Compound; Symmetry; Method; Bulk modulus B0 [GPa]
trigonal Y₂InN₃; P3̄m1, #164; DFT-LDA; 185